O-covered Mo(110) (2×1, 0.5 ML, threefold hollows), band of the in-plane vibration of H bonded to three Mo (mixed with the up-and-down vibration of H bonded to three Mo; the higher in wavenumber of 2 such; one mode per cell) at the reacting site after the step H2S → SH* + H* (H2S dissociates at a bond to H), in-plane cell area of 1.1 nm²; DFT (PBEsol) (remark: such values missed their lab check in r2SCAN+rVV10; the product may have lower forms); harmonic frequency ω: 843 cm-1
monoclinic zirconium dioxide, Hf_Zr-Si_Zr associate, charge -1, spin 1/2, about C1 symmetry, nucleus: O with 3 Zr at 2.08 to 2.14 Å, 2.84 Å from the atom with the most spin; DD-PBE0 on HSE06 geometries; a_iso(¹⁷O): -38.5 MHz; anisotropic ¹⁷O hyperfine coupling constant b (A∥ = a + 2b): -3.81 MHz; ¹⁷O quadrupole coupling constant: 0.85 MHz; Voronoi atomic spin population ρ: 0.046 electrons
non-crystalline In–Ga–Zn oxide with [In]:[Ga]:[Zn] = 1:3:2, O atom (of a hydroxyl; neighbours Zn at 2.04 Å (which has 4 O), Ga at 2.13 Å (6 O), In at 2.47 Å (5 O); H at 0.971 Å; 0.97 Å from the defect) at interstitial H (charge -1; as a hydroxyl; nearest metals Zn at 2.4 Å, Ga at 2.4 Å, In at 2.7 Å, Zn at 2.8 Å and Zn at 2.8 Å); DFT (r2SCAN) (remark: such values missed their lab check; a learned potential made the glass; metals trap two of the electrons, and in HSE06 such forms are almost never as stable as charge +1); ¹⁷O quadrupole coupling constant (C_Q): -6.68 MHz; asymmetry η_Q of the quadrupole coupling tensor: 0.48
HfZrO4 in Pc, Al on Hf's site next to Si on Hf's site, polar orthorhombic phase, Hf and Zr in alternate (001) planes, charge 0, spin 1/2, about C1 symmetry, nucleus: Al with 6 O at 1.83 to 2.08 Å, part of the defect, 1.83 Å from the atom with the most spin; r²SCAN on HSE06 geometries (remark: a lower, rearranged state exists; the isotropic part lacks core polarization); ²⁷Al isotropic hyperfine coupling constant: -27.2 MHz; ²⁷Al dipolar hyperfine coupling b (A_∥ = a_iso + 2b): 1.24 MHz
the reaction Ti(CH3)2Cp2* → Ti(CH3)Cp2* + CH3* on N/Ti-terminated TiN(100); rev-vdW-DF2 (remark: this method puts whole depositions too far uphill); reaction energy with each species adsorbed separately: -0.43 eV
wurtzite Al₀.₆₇Sc₀.₃₃N(0001) capacitor with short-circuited Mo(110) electrodes, 8 cation planes thick, ordered alloy with zigzag chains of the rarer cation, bcc Mo strained to fit the film, abrupt single-domain model, polarized from bottom to top, with one N vacancy in the outermost layer at the bottom interface, one per 83 Å², neutral cell, planes counted from the interface that the polarization points away from; r²SCAN+rVV10 (remark: not checked against measurements); cation ⟨q_Bader⟩ in cation layer 1: 2.07 e; cation ⟨q_Bader⟩ in cation layer 2: 2.23 e; cation ⟨q_Bader⟩ in cation layer 3: 2.23 e; cation ⟨q_Bader⟩ in cation layer 4: 2.22 e; cation ⟨q_Bader⟩ in cation layer 5: 2.23 e; cation ⟨q_Bader⟩ in cation layer 6: 2.23 e
GaN (gallium nitride), Li_Ga-Zn_Ga associate, net magnetization 1 μB (q = -2), 0 μB (q = -3); DFT (r2SCAN) (remark: the pair isn't bound at some charges; such barriers missed their lab check, and real ones can be far lower); height of the crossing point above the initial-state minimum in the configuration coordinate diagram, electron capture at q = -2: 0.03 eV; Marcus barrier for electron capture in charge state -2: 0.05 eV
Ge(100)(2×1) with two Br atoms per dimer (one on each Ge), etch step (*Ge)2GeBr2 + H2O(g) → (*Ge)GeBr2(OH) + *GeH (H2O breaking the Ge-Ge back bond; once the site has reacted with 1 Br2), simulation cell of 1.28 nm²; r²SCAN+rVV10 (remark: includes the strain of a crowded layer; its k-points omit Γ, so the gap may be too wide; one ligand starts as a bridge to another atom); vacuum-aligned HOMO level of the starting slab: -5.96 eV; lowest unoccupied orbital energy of the initial slab on the absolute vacuum scale: -4.90 eV
cubic MgSe₄Zn₃ in P4̄3m, Bᵢ, atomically ordered alloy; DFT (r2SCAN) (remark: the spin is unsure; a lower state may be missing); no. of unpaired e⁻ (charge +3): 0.0; no. of unpaired e⁻ (charge +1): 0.0; no. of unpaired e⁻ (charge 0): 1; no. of unpaired e⁻ (charge -1): 0.0; μ_B in the PAW sphere at defect charge state q = 0: 0.20 μB
non-crystalline In-Zn oxide of metal composition In:Zn = 5:1, Zn atom (bonded to 4 O at 1.92 to 2.07 Å), quenched structure 6, no defects; LAK on r²SCAN geometries (remark: such values missed their lab check; a learned potential made the glass); ⁶⁷Zn C_Q: -23.2 MHz
rutile germania, interstitial Au (Auᵢ) diffusion, path: the lowest for long-range travel along one line, charge +3; hybrid DFT (HSE06) (remark: not checked against measurements); ΔP_min, lowest principal value of the transition-state elastic dipole tensor less the orientational average of the ground-state one (P > 0 for expansion): -26.8 eV; middle eigenvalue of ΔP = P_saddle − ⟨P_ground state⟩, with ⟨ ⟩ the average over orientations (positive for lattice expansion): 10.8 eV; highest principal value of the activation elastic dipole tensor (saddle point minus orientation-averaged ground state, positive for expansion): 10.8 eV
Si dangling bond back-bonded to three O atoms near the interface of SiO₂ on Si₀.₇₅Ge₀.₂₅(001) strained to Si, 3.6 Å into the amorphous SiO2 from interface 2, total charge 0, reaction: Si-H + NH3 → Si-NH2 + H2; DFT (r2SCAN) (remark: one path at one site in one model; the reactants have a lower arrangement; the products have a lower arrangement; not checked against measurements); E_FS − E_IS: -0.29 eV